DFT results

PBEsol gives a (001)-oriented La3GeS2 surface (Immm) (6.3 Å thick) a γ_surf of 0.99 J/m².

HSE06 predicts that a (100)-oriented CoHfSi surface (I4/mmm) (5.5 Å thick) (remark: doubtful: it includes the strain energy of another functional's geometry) has a γ_surf of 2.67 J/m².

r2SCAN gives a (11-20)-oriented CrZnLa2O6 surface (R-3) (11.1 Å thick) (remark: doubtful: the reference from which the result counts may be unsound) a γ_surf of 0.95 J/m².

r2SCAN predicts that a (001)-oriented Ca8Sr4Ba surface (C2/m) (16.4 Å thick) has a γ_surf of 0.49 J/m².

MS1 predicts that a (110)-oriented Bi2Ni2HfMg surface (I-42d) (6.5 Å thick) (remark: doubtful: it includes the strain energy of another functional's geometry) has a γ_surf of 1.28 J/m².

PBEsol gives the (11-20) surface of CsAuF6 (R-3m) (4.0 Å film) a γ_surf of 0.07 J/m².

mBEEF gives the (101) surface of NiCu4Al5 (P4/mmm) (5.8 Å film) (remark: doubtful: it includes the strain energy of another functional's geometry) a γ_surf of 1.66 J/m².

HSE06 gives a (010)-oriented Sc3SiSe2 surface (C2/c) (17.2 Å thick) (remark: doubtful: it includes the strain energy of another functional's geometry) a γ_surf of 1.56 J/m².

PET-OMAD-S (machine-learned potential) predicts that a (010)-oriented Mo3Ti2Si4 surface (P2_1/c) (13.2 Å thick) has a γ_surf of 2.42 J/m².

r2SCAN predicts that the (001) surface of NaRuBi2O6 (P21/c) (8.0 Å film) (remark: not the ground state) has a γ_surf of 0.76 J/m².

r2SCAN+D3(BJ)-ATM+SOC predicts that a (100)-oriented Rb5H3Cl2 surface (C2/m) (18.7 Å thick) (remark: doubtful: it includes the strain energy of another functional's geometry) has a γ_surf of 0.31 J/m².

HISS gives a (100)-oriented NbNaK2Se4 surface (I-42m) (12.0 Å thick) (remark: doubtful: it includes the strain energy of another functional's geometry) a γ_surf of 0.18 J/m².

r2SCAN gives a (100)-oriented InZr2Mg surface (I4/mmm) (10.9 Å thick) a γ_surf of 1.47 J/m².

r2SCAN gives a (0001)-oriented Cu8Ag surface (R-3) (18.8 Å thick) a γ_surf of 1.59 J/m².

r2SCAN gives the (001) surface of La5PSb4 (I4/mmm) (15.9 Å film) a γ_surf of 0.54 J/m².

r2SCAN gives a (110)-oriented AlGaNP surface (Pmc2_1) (12.1 Å thick) a γ_surf of 0.77 J/m².

PET-OMat-S (machine-learned potential) gives the (001) surface of Zr4Ag (I4/mmm) (10.6 Å film) a γ_surf of 1.45 J/m².

r2SCAN predicts that a (110)-oriented Pt8Mg surface (I4/mmm) (17.6 Å thick) has a γ_surf of 1.99 J/m².

vdW-DF2 predicts that a (010)-oriented monoclinic Pt3Si surface (11.7 Å thick) (remark: doubtful: it includes the strain energy of another functional's geometry) has a γ_surf of 0.99 J/m².

PET-MAD-S 1.6 (machine-learned potential) gives the (101) surface of Pt2AgGa2 (P4/mbm) (10.5 Å film) a γ_surf of 1.28 J/m².

HSEsol+SOC gives a (110)-oriented ZnRhSr surface (Pnma) (7.7 Å thick) (remark: doubtful: it includes the strain energy of another functional's geometry) a γ_surf of 0.98 J/m².

r2SCAN gives a (110)-oriented NiRuSc2 surface (Fm-3m) (6.7 Å thick) a γ_surf of 1.89 J/m².

mBEEF gives a (100)-oriented Al2Ti2Hf surface (P4/mbm) (14.7 Å thick) (remark: doubtful: it includes the strain energy of another functional's geometry) a γ_surf of 2.02 J/m².

LDA gives a (11-20)-oriented AlCu2PtSc4 surface (R-3m) (11.5 Å thick) (remark: doubtful: it includes the strain energy of another functional's geometry) a γ_surf of 1.67 J/m².